| crystal | symmetry | case | functional | remark | result |
|---|---|---|---|---|---|
| Ru2IrSi3 | P4/mmm | - | r2SCAN meta-GGA | - | electronic density of states near the Fermi level (within about 0.4 eV) 0.526 states/eV per atom |
| LaGa3 | P63/mmc | Pb substituting for Ga, 1 in 18 | HSE12s | - | electronic density of states near the Fermi level (within about 0.4 eV) 0.236 states/eV per atom |
| VMo7 | P4/mmm | - | HISS | - | electronic density of states near the Fermi level (within about 0.4 eV) 0.374 states/eV per atom |
| La9ScSn2 | P4/mmm, no. 123 | Al incorporated on the Sn sublattice, 1 in every 4 substituted | DFT (PBEsol) | - | electronic density of states near the Fermi level (within about 0.4 eV) 1.272 states/eV per atom |
| CoPtNi3Al5 | P4mm | Hg substituting for Al (site 5 of 5), 1 in 20 | r2SCAN+rVV10 | - | electronic density of states near the Fermi level (within about 0.4 eV) 0.448 states/eV per atom |
| MoFe4 | P-1, no. 2 | - | r2SCAN meta-GGA | doubtful | electronic density of states near the Fermi level (within about 0.4 eV) 0.589 states/eV per atom; degree of spin polarisation around EF -3.80 %; Hill-averaged shear modulus GH 89.37 GPa; Young's modulus E in the Hill approximation 232.9 GPa; maximum local spin moment 2.574 μ_B; Hill-averaged Poisson ratio 0.303 |
| Ti4CoBi2 | C2/c, no. 15 | neutral vacant Co site, supercell of 28 atoms | DFT (PBEsol) | doubtful: it relaxed to a cell whose proportions differ from the given one's by over 8% | electronic density of states near the Fermi level (within about 0.4 eV) 1.096 states/eV per atom |
| HfZrInAl | P4mm, no. 99 | neutral In antisite on the Al site, supercell of 32 atoms | HISS | - | electronic density of states near the Fermi level (within about 0.4 eV) 0.497 states/eV per atom |
| Ca9Bi3N2 | P-3m1, no. 164 | neutral C in an interstitial position, supercell of 28 atoms | BLYP | - | electronic density of states near the Fermi level (within about 0.4 eV) 0.168 states/eV per atom |
| Rb5Hg19 | I4/m | Cd substituting for Hg (4-fold site), 1 in 19 | v2-sregTM | - | electronic density of states near the Fermi level (within about 0.4 eV) 0.380 states/eV per atom |
| HfTiBi | Pnma, no. 62 | neutral Bi antisite on the Hf site, supercell of 24 atoms | r2SCAN meta-GGA | - | electronic density of states near the Fermi level (within about 0.4 eV) 0.739 states/eV per atom |
| HfNi2Si2 | I4/mmm, no. 139 | - | MN12-SX | - | electronic density of states near the Fermi level (within about 0.4 eV) 0.368 states/eV per atom |